Q: What does GGA-PBEsol give for rhombohedral LaPt4NiGa2 (R-3m, no. 166)?
A: The atomic volume is 16.9 Å³/atom.

Q: What does WC give for monoclinic Ga4TiO8 (C2/m, no. 12)?
A: The computed E_g^dir is 2.461 eV.

Task: estimate the M06-2X result for triclinic In2AlGa3Se6 (P-1, no. 2) (P-1 ordering, 40% unlike pairs).
Answer: computed E_gap 3.76 eV

Task: estimate the r2SCAN meta-GGA result for monoclinic Ta5Ag3 (C2/m, no. 12) (+1.6% (010) biaxial strain, out-of-plane dimension fixed).
Answer: density of electronic states g(E) within roughly 0.2 eV on either side of the Fermi level 0.827 states/eV per atom, elastic strain energy 10.51 meV per atom and half-trace of the in-plane stress tensor (compression negative) 5.658 GPa

Q: What does GGA-PBEsol give for Co6Pt2FeNi (Amm2)?
A: The density of electronic states g(E) within roughly 0.2 eV on either side of the Fermi level is 0.940 states/eV per atom, the spin polarisation in the vicinity of the Fermi level is -54.38 % and the maximum local spin moment is 2.706 Bohr magnetons.

Task: estimate the r2SCAN+D3(BJ) result for ZrSn3Se8 (P-3m1) (+2.25% shear strain between [11-20] and [0001]).
Answer: computed E_g^dir 0.489 eV

Task: estimate the MACE-MPA-0 (machine-learned potential) result for rhombohedral Lu4Si3GeO14 (R-3m, no. 166).
Answer: atomic volume 10.2 Å³/atom

Q: What does GGA-PBEsol give for PbSb2O6 (P-31m) (-4.5% biaxial strain in the (0001) plane, other dimensions held)?
A: The computed E_g^dir is 2.586 eV.

Q: What does MGGAC give for monoclinic C5H5BrIN (P21/m, no. 11) (remark: doubtful)?
A: The hole effective mass m_h* harmonically averaged over directions is 4.498 mₑ.

Q: What does HSE06 hybrid DFT give for monoclinic InBiS2 (C2/m, no. 12) (external pressure of 1.5 GPa)?
A: The density of electronic states g(E) within roughly 0.2 eV on either side of the Fermi level is 0.113 states/eV per atom.

Q: What does r2SCAN meta-GGA give for Sc3UCo6Ge2 (P3m1) (+1% biaxial strain in the (0001) plane)?
A: The atomic volume is 14.1 Å³/atom.

Task: estimate the GGA-PBEsol result for cubic NbCu7 (Fm-3m, no. 225) (biaxially strained by -0.8% in the (001) plane) (remark: doubtful).
Answer: elastic strain energy 0.815 meV per atom and spin polarisation in the vicinity of the Fermi level 23.81 %

Q: What does PBE0 give for trigonal SrZrTeO6 (P312, no. 149)?
A: The computed E_g^dir is 5.452 eV.

Q: What does r2SCAN meta-GGA give for tetragonal Ni6AlTe2 (I4mm, no. 107) (+1.5% uniaxial strain parallel to [001])?
A: The mean transverse strain ε_trans is -0.616 %.

Task: estimate the DFT-LDA result for orthorhombic Ga4NP2As (Pmm2, no. 25).
Answer: density of electronic states g(E) within roughly 0.2 eV on either side of the Fermi level 0.021 states/eV per atom

Q: What does PET-MAD-S 1.6 (machine-learned potential) give for tetragonal Rb2CaCl2I2 (I4/mmm, no. 139) (remark: without LO-TO splitting)?
A: The maximum zone-center phonon frequency (no LO-TO splitting) is 281 cm⁻¹.

Q: What does HSE06 hybrid DFT give for tetragonal TlAu2Sb (P4/mmm, no. 123)?
A: The computed E_gap is 0.00 eV.

Q: What does HSE06 hybrid DFT give for Pb5Se4Te (R3m)?
A: The computed E_gap is 1.45 eV.

Task: estimate the evGW0@r2SCAN result for SrNiTeO6 (P312).
Answer: computed E_gap 3.54 eV

Q: What does PBEsol+SOC give for tetragonal Rh5Fe (P4/mmm, no. 123) (remark: not the ground state)?
A: The magnetization M is 0.40 μB/atom.

Q: What does GGA-PBEsol give for orthorhombic TlInCdGeS4 (I222, no. 23)?
A: The conduction-band effective mass is 0.41 mₑ.

Task: estimate the r2SCAN meta-GGA result for tetragonal Zn2B2SiO7 (P-421m, no. 113) (remark: doubtful).
Answer: hole effective mass m_h* harmonically averaged over directions 8.555 mₑ

Task: estimate the PET-OMat-S (machine-learned potential) result for orthorhombic LaMnAl4 (Pmma, no. 51) (remark: without LO-TO splitting).
Answer: maximum zone-center phonon frequency (no LO-TO splitting) 424 cm⁻¹

Task: estimate the PET-OMat-S (machine-learned potential) result for rhombohedral MgHg2ZnSe4 (R3m, no. 160).
Answer: bulk modulus 45 GPa

Task: estimate the HSE06+D3(BJ) result for monoclinic AuCl3 (P21/c, no. 14) (biaxially strained by +1.5% in the (001) plane).
Answer: computed E_g^dir 2.544 eV and median energy of optical excitations 6.055 eV

Q: What does PET-MAD-S 1.6 (machine-learned potential) give for Cd3Hg2SSe4 (R3m) (+1% uniaxial strain along [0001])?
A: The atomic volume is 28.6 Å³/atom.

Task: estimate the AM05 result for orthorhombic Sn2HgSeTe2 (Imm2, no. 44).
Answer: density of electronic states g(E) within roughly 0.2 eV on either side of the Fermi level 0.437 states/eV per atom

Task: estimate the r2SCAN meta-GGA result for tetragonal V7Ag (I4/mmm, no. 139).
Answer: atomic volume 13.7 Å³/atom

Q: What does HSE06 hybrid DFT give for tetragonal MnNi6In (P4/mmm, no. 123)?
A: The computed E_gap is 0.00 eV.

Task: estimate the GGA-PBEsol result for orthorhombic In5BiSe4 (Immm, no. 71).
Answer: atomic volume 25.7 Å³/atom

Task: estimate the HSE06 hybrid DFT result for AgAlS2 (R-3m).
Answer: a-axis length 3.540 angstrom, lattice constant c 21.85 angstrom, crystallographic density D_x 4.179 g/cm^3 and ⟨d_NN⟩ 2.377 angstrom
As measured, AgAlS2 (chalcopyrite, I-42d) has a density of 3.94 g/cm³.

Task: estimate the PET-OMat-S (machine-learned potential) result for tetragonal Ti3Pd5 (P4/mmm, no. 123) (+1.2% uniaxial strain parallel to [100]).
Answer: elastic strain energy 0.087 meV per atom and σ_uniaxial (tensile > 0) 0.151 GPa